Computed values

- Fe2Ir (I4/mmm): DFT (r2SCAN) E_AFM − EFM at the same geometry 63.5 meV per magnetic atom, change in the magnetic energy difference (antiparallel minus parallel) per 1% volume increase 0.99 meV per magnetic atom, excess volume ΔV/V of the FM configuration over the antiparallel configuration 0.56 %, ratio of magnetic moment magnitudes, parallel to antiparallel spin order 1.15
- delafossite AgScO2 (R-3m): DFT (r2SCAN) clamped-ion permittivity ε∞ computed with the r2SCAN functional 5.38
- Sc4Ru7Si2As4 (I4/mmm): DFT (r2SCAN) shear modulus 108 GPa, Young's modulus (Y) 271 GPa
- VB4 (Pnnm): DFT (r2SCAN) density 4.00 g/cm³, decomposition energy (negative if stable) 144 meV atom⁻¹, atomisation energy per atom 6.21 eV/atom, Fermi-level density of states 0.31 per eV per atom